Calculated properties

Formula; Symmetry; System; Theory; Remark; Specific surface energy [J/m2]
NiLaSrO₄; I4mm; (100) face, 9.5 Å film; DFT-PBEsol; doubtful; 1.24